Simulation summary

formula  system  theory  mean distance from C to 3 Si neighbours (for the defect's C, 64-site cell, one k-point) [Å]  net spin moment [μB]
diamond cubic Si  carbon–bismuth complex (C_Si–Bi_Si), defect charge -1, Cs symmetry, near-C3v geometry  DFT (r2SCAN)  1.898  0